Computed values

crystal	functional	remark	energy with respect to the bulk monoclinic (P21/c) phase [meV per cation]
bulk polar orthorhombic (Pca21) HfO2	PBEsol on r2SCAN+rVV10 geometries	not checked against measurements	60.0